| Compound | Space group | Case | Theory | Remark | Net moment [μB/atom] |
|---|---|---|---|---|---|
| La3Cr2N6 | I4/mmm | (101) surface, 3.7 Å film | DFT (r2SCAN) | doubtful | 0.27 |